Calculated properties

[PET-MAD-S 1.6 (machine-learned potential)] tetragonal Ti2Mo2Ru (I4/mmm, #139), (110) slab, 4.4 Å film: specific surface energy = 2.69 J m⁻²
[HSEsol+SOC] hexagonal HfAgZn (P-6m2, #187), (11-20) slab, 11.3 Å film (remark: doubtful: it includes the strain energy of another functional's geometry): specific surface energy = 1.78 J m⁻²
[hybrid DFT (HSE06)] tetragonal HfTaAu (P4/nmm, #129), (100) slab, 8.6 Å film (remark: doubtful: it includes the strain energy of another functional's geometry): specific surface energy = 2.25 J m⁻²
[vdW-DF-cx] hexagonal La3Rh2In3 (P-62m, #189), (10-10) slab, 19.8 Å film (remark: doubtful: it includes the strain energy of another functional's geometry): specific surface energy = 1.32 J m⁻²
[HISS] tetragonal Sc4Zr5 (I4/mmm, #139), (110) slab, 13.5 Å film (remark: doubtful: it includes the strain energy of another functional's geometry): specific surface energy = 1.14 J m⁻²
[HISS] tetragonal NbNiSi2 (P4/nmm, #129), (100) slab, 8.9 Å film (remark: doubtful: it includes the strain energy of another functional's geometry): specific surface energy = 2.67 J m⁻²
[r2SCAN+SOC] trigonal NaTl2CrCl6 (P-3m1, #164), (10-10) slab, 6.0 Å film (remark: doubtful: it includes the strain energy of another functional's geometry): specific surface energy = 0.10 J m⁻²
[PET-OMAD-S (machine-learned potential)] trigonal LuAgTe2 (P-3m1, #164), (11-20) slab, 10.6 Å film: specific surface energy = 0.46 J m⁻²